DFT results

Task: estimate the r2SCAN result for the (10-10) SrLa2 surface (P-3m1, No. 164) (16.4 Å thick film).
Answer: mean nearest-neighbour distance 3.662 Å, geometric slab thickness excluding atomic radii 14.77 Å and shortest interatomic distance 3.498 Å

Task: estimate the r²SCAN+rVV10 result for a 2D form of As2O3.
Answer: CBM depth below vacuum 2.1 eV

Q: What does r2SCAN give for hafnium at the niobium position in ScNbO4 (Pnc2, No. 30) (on 1 of 4 sublattice sites)?
A: The total spin moment per cell is 1 μB and the maximum site-projected spin moment is 0.251 μB.

Q: What does vdW-DF-C09 give for Ru3Ir (P3m1, No. 156) (remark: doubtful: the k-mesh, or the interpolation on it, may be too coarse)?
A: The near-Fermi-level density of states (DOS, window half-width ≈ 0.4 eV) is 0.838 states/eV per atom.

Task: estimate the LDA result for Zr4ZnO2 (P21/m, No. 11).
Answer: near-Fermi-level density of states (DOS, window half-width ≈ 0.4 eV) 0.485 states/eV per atom

Q: What does PBE0 give for Ga substituting for B in CsB2TaO6 (Pmn21) (12.5% Ga)?
A: The calculated width of the largest electronic gap close to EF is 6.301 eV and the calculated E_LUMO − E_HOMO is 6.301 eV.

Q: What does MACE-MPA-0 (machine-learned potential) give for the (0 0 1) TaNb2 surface (I4/mmm, No. 139) (4.9 Å thick film)?
A: The γ_surf is 2.2 J m-2.

Q: What does PBEsol give for a (11-20) slab of LiBr (~8 Å thick, outermost Br replaced by I)?
A: The calculated energy gap is 4.5 eV.